Calculated properties

compound & space group & system & theory & remark & result \\
\hline
InAu₂Zr₃ & P4/mmm, no. 123 & -1% [001] uniaxial strain & r2SCAN-L & doubtful & elastic strain energy 0.226 meV atom⁻¹ \\
Cr₂MnO₈ & P3̄, no. 147 & ++− spin pattern & HSE06 & - & highest spin magnetic moment among all atomic sites 2.855 Bohr magnetons; energy relative to the ferromagnetically initialized state 3.291 meV per Mn atom \\
C₄H₅Cl₃O₃ & P1̄, no. 2 & at 6 gigapascals & PBEsol+D3(BJ) & - & direction-averaged hole mass m_h (harmonic mean) 3.175 m_e \\
Al₃Co & P6₃/mmc, no. 194 & - & LDA & - & density of states within about 0.2 eV of the Fermi energy 0.197 states/eV per atom \\